Computed values

Within HSE06, an O atom occupying a N lattice site neighboring a N vacancy in beta-Si3N4 (charge -1, spin 1/2, on the N site with 3 Si at a mean 1.73 Å and the N site with 3 Si at a mean 1.74 Å, about Cs symmetry, nucleus: N with 3 Si at 1.68 to 1.73 Å, 3.23 Å from the atom with the most spin, mean of 2 alike) is found to have a smallest-magnitude principal value of the ¹⁴N hyperfine tensor of 1.50 MHz, a ¹⁴N principal hyperfine coupling constant (middle by magnitude) of 1.60 MHz, an A(¹⁴N) principal value (largest in magnitude) of 2.25 MHz and a core-polarization correction to the ¹⁴N Fermi-contact hyperfine coupling of -0.12 MHz. Ru(0001)-supported Pd3 cluster (lowest form found, unreacted with the surface) was studied in r2SCAN+rVV10 (remark: this method missed its lab check; this method wrongly makes the bulk metal magnetic), where its formation energy per atom relative to the bulk metal equals 0.12 eV. Within r2SCAN, a Zn atom (bonded to 5 O; to 4 O without the defect; 2.59 Å from the defect) at interstitial H (charge -1; as a hydroxyl; nearest metals Ga at 2.4 Å, Zn at 2.6 Å, Ga at 2.6 Å, In at 2.7 Å and In at 2.9 Å) in a-InGaZnO4 (cooling rate 3 K/ps) (remark: not checked against measurements; a learned potential made the glass; metals trap two of the electrons, and in HSE06 such forms are almost never as stable as charge +1; includes a lasting rearrangement of the glass; without the cell's charged background, about 0.2 eV higher per unit of positive charge; with the core hole its sign may differ) is found to have a ΔEB(Zn 1s, initial state) with respect to the pristine-film Zn average of -0.09 eV and a defect-induced initial-state shift in the Zn 1s binding energy of the same atom of -0.04 eV. Within HISS, a Si vacancy in quartz (SiO2) [P3_221] (net spin 1 μB at charge -3 and 0 μB at charge -4, in a metastable form at charge -3) (remark: an unsure charge correction; such barriers missed their lab check, and real ones can be far lower) is found to have an Eb,n (classical, CC diagram, q = -3 before capture) of 0.49 eV. Within HSE06 on r2SCAN+rVV10 geometries, an anatase cell of 8 TiO2 units with lead replacing 1 of the titanium atoms and 2 H in the interstices (lowest arrangement found, stress-free, space group P2) (remark: not checked against measurements) is found to have a calculated electronic band gap of 3.07 eV. Within r2SCAN-D4//PBE0-D3(BJ), the gas-phase reaction RhCp(C4H6) → Rh(C4H6) + Cp (C4H6: butadiene) (remark: not checked against measurements) is found to have an enthalpy of bond dissociation at 298 K of 433.0 kJ/mol. A Ni atom occupying a Hf lattice site in baddeleyite-type HfO2 (charge +1, spin 1/2, about C1 symmetry, nucleus: O with 3 Hf at 2.04 to 2.17 Å, 2.79 Å from the atom with the most spin) was studied in HSE06 (remark: a lower, rearranged state exists; the ground state is unsure), where its isotropic ¹⁷O hyperfine constant A_iso equals -6.83 MHz, its axial component of the ¹⁷O hyperfine tensor, (A∥ − A_iso)/2 equals -5.83 MHz, its e²qQ/h for ¹⁷O equals 1.23 MHz, its η_EFG equals 0.66, its local spin population from Voronoi analysis equals 0.031 electrons and its s contribution to the site's PAW-sphere spin magnetisation equals 0.001 electrons. An O atom (bonded to 4 Ga; to 3 Ga without the defect; 2.13 Å from the defect) at an O vacancy (charge +2; the missing O was bonded to 3 Ga; nearest metals Ga at 1.8 Å, Ga at 2.2 Å, Ga at 2.4 Å, Ga at 2.4 Å and Ga at 3.2 Å) in Ga2O3 with an amorphous structure was studied in r2SCAN (remark: such values missed their lab check; a learned potential made the glass; includes a lasting rearrangement of the glass), where its ¹⁷O quadrupole coupling C_Q (eQV_zz/h) equals -3.61 MHz and its quadrupolar asymmetry equals 0.58. the first transition state in the aqueous cleavage of the Si-O bond of Si(C2H5)(OH)2-OSiH3 (a cluster model of a low-k film or a silane's monolayer) by OH⁻ (3 further explicit waters, etchant at 1 mol/L, associative path; at this point: Si-O forms) was studied in ωB97M-V/SMD//B3LYP-D4, where its Wiberg index of the scissile Si–O bond to the leaving group equals 0.62, its charge of the central Si in Knizia's intrinsic atomic orbital scheme equals 1.77 e, its leaving O atom charge (IAO) equals -1.03 e and its Wiberg bond index (WBI) for the incipient Si–O bond equals 0.22. A foreign Mo atom on the (111) crystal face of Cu [Fm-3m] (unreconstructed, with the B step (close-packed, with a triangular microfacet), on the vicinal (332) surface with terraces 11.7 Å wide, one Mo per 7.6 Å of step, relative to Mo in place of a top-layer Cu atom in the terrace's middle) was studied in RPBE on rescaled PBEsol geometries (remark: not checked against measurements; relaxed with another moment than this method's), where its E_site (solute replacing Cu at the step edge) equals 0.31 eV, its E_site (solute replacing top-layer Cu at the step foot) equals -0.35 eV, its relative energy of the step-bound adatom configuration (additional Cu atom taken at the bulk energy per atom) equals 0.85 eV and its site energy of the solute adsorbed on the terrace, with a bulk reservoir for the extra copper atom equals 1.51 eV. the gas-phase reaction ZnH(vinyl) → ZnH2 + C2H2 was studied in ωB97M(2)//PBE0-D3(BJ) (remark: not checked against measurements), where its ΔH_rxn at 298 K equals 160.4 kJ/mol. Within optB86b-vdW on r2SCAN geometries, Ti solute in Ta2N (tantalum nitride) [P-31m] (rich limits set by the pure elements or spontaneous vacancies, ignoring other compounds) (remark: not checked against measurements; a lower, disordered structure isn't counted; this route is in doubt) is found to have a Ta-rich equilibrium activation enthalpy of interstitial diffusion, with its most stable site as the zero of energy of 8.46 eV and a N-rich equilibrium activation enthalpy of interstitial diffusion, with its most stable site as the zero of energy of 10.01 eV.